rutile-structured TiO2 with Ti-site co-substitution of 1 Ca and 2 Ta per 16-f.u. supercell, lowest arrangement found, stress-free, space group P1, the ideal rutile cell's axes a ≤ b by PBEsol (remark: the same calculation in PBEsol on the r2SCAN+rVV10 structure missed its lab check; the rutile cell can't hold a distortion that may lower it) → ε_∞,aa 6.68, ε_∞ along b 6.67, c-axis electronic dielectric constant 7.78
defective SrTiO3 (perovskite, 8 f.u. cell, 1 Sr vacancy + 1 O vacancy), lowest arrangement found, stress-free, space group Amm2, pseudocubic axes a ≤ b ≤ c by LDA (remark: the same calculation in PBEsol on the r2SCAN+rVV10 structure missed its lab check) → ε_∞,aa 6.04, ε_∞ along b 6.04, c-axis electronic dielectric constant 5.90